Task: estimate the PBEsol+D3(BJ) result for Cd2SSe (space group P4/mmm) (remark: doubtful).
Answer: average DOS within approximately ±0.2 eV of the Fermi level 0.123 states/eV per atom

Q: What does PBE+D3(BJ) give for a neutral W vacancy in 2H-WS2 (space group P63/mmc) (under +2.4% of biaxial strain in the (0001) plane, 24-atom cell, W-rich)?
A: The formation enthalpy is 6.31 eV.